Simulation summary

TaRuOsAl [F$\bar{4}$3m, #216] was studied in r2SCAN, where its colour CIELAB (L*) equals 77, its colour CIELAB (a*) equals 0.00, its colour CIELAB (b*) equals -3 and its colour CIELAB (C*) equals 3.
Within r2SCAN, Nb2V3Ga [P63/mmc] is found to have a colour CIELAB (L*) of 80, a colour CIELAB (a*) of 1, a colour CIELAB (b*) of 1 and a colour CIELAB (C*) of 1.
Within r2SCAN, HfZrPdAg [P4mm, #99] is found to have a colour CIELAB (L*) of 76, a colour CIELAB (a*) of 2, a colour CIELAB (b*) of -3 and a colour CIELAB (C*) of 4.
Within r2SCAN, Zr$_{6}$CoP$_{2}$ [P$\bar{6}$2m, #189] is found to have a colour CIELAB (L*) of 79, a colour CIELAB (a*) of -1, a colour CIELAB (b*) of 3 and a colour CIELAB (C*) of 3.